r2SCAN ΔSCF on r2SCAN+rVV10 geometries predicts that a surface O atom (bonded to Mo of the adsorbate; 2.7 Å above the adsorbate-free surface's top heavy atom) beside the adsorbed product of the step MoO2Cl* → MoO2* + Cl* (earlier: MoO2Cl2 dissociates at its bond to Cl) on adsorbate-free wurtzite-type ZnO(10-10) (coverage 0.75 per nm²) (remark: its lab check passed, but had no case like this; the product may have lower forms) has a core-level O 1s binding energy (from the vacuum level of the adsorbate-free surface, calibrated to one measured line) of 535.52 eV, a core-level O 1s binding-energy shift (relative to the substrate's own line) of 0.05 eV, an initial-state part of the O 1s shift (relative to the substrate's own line) of 0.09 eV and a final-state (screening) part of the O 1s shift (relative to the substrate's own line) of -0.04 eV.

r2SCAN+rVV10 predicts that a single Fe adatom on Si(111), with one H on each top Si atom (remark: the adatom is metastable, as it's lower once it enters or rearranges the surface; it lies within the top layers, so is no ordinary adatom) has a distance to the nearest Si atom (at its lowest site) of 2.28 Å, a height above the clean surface's outermost atom (at its lowest site) of -1.83 Å and a magnitude of its Hirshfeld spin moment (at its lowest site) of 1.79 μB.

RPBE + a Boltzmann size-effect model predicts that L10 CuAu (P4/mmm) ((101) top surface, current in that plane and perpendicular to [010], single crystal with fully diffuse surfaces) (remark: not checked against measurements; its bulk resistivity comes from a calculation that missed its lab check; the lattice has imaginary phonons at 295 K in one or more functionals) has a square-wire resistivity at 295 K (5 nm wide) of 23.3 μΩ cm, a square-wire resistivity at 295 K (10 nm wide) of 13.2 μΩ cm and a square-wire resistivity at 295 K (20 nm wide) of 8.13 μΩ cm.

r2SCAN + T-matrix and Boltzmann transport gives a Fe atom occupying an In lattice site in zinc indium gallium oxide (ZnInGaO4) (R3m) (ordered model, charge +2, 3 unpaired electrons, no free-carrier scattering, 1e20 defects/cm³, averaged over directions) (remark: this method missed its lab check on dopants that give free carriers; the defect's scattering is probably a little low; leaves out scattering by the defect's spin or reorientation; the change in the bonds probably reaches beyond the atoms calculated; the real, disordered material conducts heat much less well) a lattice thermal conductivity at 200 K of 31.9 W/(m K), a lattice thermal conductivity at 400 K of 14.7 W/(m K) and a lattice thermal conductivity at 600 K of 9.69 W/(m K).

CCSD(T)//PBE0-D3(BJ) gives the gas-phase reaction InF(OH)2 → In(OH)2 + F (remark: not checked against measurements) a bond dissociation enthalpy at 298 K of 447.1 kJ/mol.

DFT (PBEsol) predicts that a W atom occupying an Al lattice site in intermetallic Mo3Al (Pm-3n) (remark: not checked against measurements) has a formation energy relative to that of W's most stable site (extreme Mo-rich limit, where a native defect costs no energy) of 0.00 eV, a formation energy relative to that of W's most stable site (extreme Al-rich limit, where a native defect costs no energy) of 2.40 eV and a formation energy relative to that of W's most stable site (chemical potentials midway between their two extremes) of 1.04 eV.

DFT (r2SCAN) gives a V_O defect in the vicinity of the polar-face 4H-SiC/nitrided SiO2 interface (3.0 Å into the amorphous SiO2 from interface 1, the Si face, (0001), of 4H-SiC against nitrided SiO2, at a site bonded to 2 Si) (remark: one site in one model; shallow levels aren't counted; a lower state of another sort isn't counted) a stable charge with the Fermi level at the VBM of 4H-SiC of 2 e and a stable charge with the Fermi level at the CBM of 4H-SiC of 0.00 e.

DFT (r2SCAN) gives an O atom (bonded to 3 In; 3.51 Å from the defect) at an O vacancy holding one H (charge +1; as H on metal; the missing O was bonded to 1 In and 2 Ga; nearest metals Ga at 2.1 Å, Ga at 2.5 Å, In at 3.1 Å, Ga at 3.2 Å and Ga at 3.6 Å) in indium gallium oxide (amorphous, 2 In per 1 Ga) (remark: not checked against measurements; a learned potential made the glass; without the cell's charged background, about 0.2 eV higher per unit of positive charge; with the core hole its sign may differ) an initial-state O 1s binding-energy shift (relative to its element's mean in the defect-free film) of -0.30 eV and an initial-state O 1s binding-energy shift (relative to the same atom without the defect) of 0.26 eV.

DFT (PBEsol) gives a free-standing [100] NW (diameter 0.73 nm) of Co (Fm-3m) (14 atoms per repeat) a density of states at the Fermi level of 1.03 states/(eV atom).

RPBE gives Ru at the coincidence interface of Cu(111) with C-terminated 3C-SiC(-1-1-1) (one solute atom per 0.72 nm², matched at 13:9 surface cells, rotated by 13.9°, SiC strained by -1.4% and -1.4%) (remark: the same calculation in r2SCAN missed its lab check; an idealized interface, with no sites tried inside the SiC) a Rice-Wang change in the work of separation per solute atom (negative if embrittling) (solute on the Cu fracture surface) of 0.30 eV.

ωB97M-V//ωB97X-D3(BJ) gives the gas-phase dissociation HfBr2 → HfBr + Br (remark: not checked against measurements; includes a large, rough spin-orbit shift; spin-contaminated) a bond dissociation energy at 0 K of 4.53 eV.

RPBE + defect scattering theory predicts that a substitutional Ta atom in Ir (Fm-3m) (remark: spin-orbit coupling would change it) has a residual resistivity in the dilute limit of 2.61 μΩ cm per at.%.

r2SCAN+rVV10 gives Pca2_1 ZrO2:(La,Y) with 3.12% La and 3.12% Y on the cation sublattice and 1.56% charge-compensating V_O on the O sublattice (stress-free, one quasi-random Zr30LaYO63 cell, uniform polarization reversal with the polar and spacer layers swapping roles) a mean travel of the anions relative to the cations of 0.525 Å and an effective charge of an anion over its travel of -1.97 e.

transition-state theory on HSE06-D3(BJ)//r2SCAN+rVV10 gives the reaction N-H* + MoCl5 → N-MoCl4* + HCl at a full inhibitor layer of (dimethylamino)trimethylsilane (bound by SiMe3(NMe2) + H* → SiC3H9* + C2H7N; 2.5 per nm²) on a-Si2N2O surface with 1.7 NH2 nm⁻², 3.4 OH nm⁻² and 3.4 NH nm⁻² (1.18 nm² cell, gas at 10 Pa) (remark: not checked against measurements; its edge-sharing tetrahedra may be unusually reactive; one patch of a glass that a learned potential made; the slab has a lower form; with estimated vibrations) a log10 of the reaction probability per collision (400 °C) of -6.3.

HSE06 on r2SCAN geometries predicts that SiGe (F-43m) with B replacing 3.12% of the Si atoms (7.3×10²⁰ cm⁻³) (ordered alloy, periodic array of neutral dopants, at the undoped r2SCAN lattice, no spin-orbit coupling) (remark: not checked against measurements) has a Fermi level below the valence band edge of 0.294 eV and a Fermi level below the conduction band edge of 1.348 eV.

r2SCAN+rVV10//rev-vdW-DF2 predicts that Ti(HI)(NH)I adsorbed on N/Ti-terminated TiN(100) (remark: the same calculation in rev-vdW-DF2 missed its lab check) has a formation energy (against Ti(s), HI(g), NH3(g) and H2(g)) of -3.48 eV.